amorphous phase of GeSe2, reaction Se-Se + H2 → Se-H + H-Se of one molecule with one Se-Se bond, at one 2.31 Å bond picked for a low transition state and for a low product, with the attacked Se bonded to 1 Se and 1 Ge, and the leaving Se to 1 Se and 1 Ge at an angle of 100° to the bond, in the product by r²SCAN+rVV10 (remark: a learned potential made the glass) → Bader charge of the attacked Se -0.23 e, Bader charge of the leaving Se -0.17 e, Bader charge of the molecule's attacking H 0.00 e, Bader charge of the transferred H -0.04 e
amorphous phase of As2Se3, reaction Se-Se + H2O → Se-OH + H-Se of one molecule with one Se-Se bond, at one 2.31 Å bond picked as typical, with the attacked Se bonded to 1 Se and 1 As, and the leaving Se to 1 Se and 1 As at an angle of 103° to the bond, in the product by r²SCAN+rVV10 (remark: a learned potential made the glass) → Bader charge of the attacked Se 0.31 e, Bader charge of the leaving Se -0.21 e, Bader charge of the molecule's O -1.09 e, Bader charge of the transferred H 0.04 e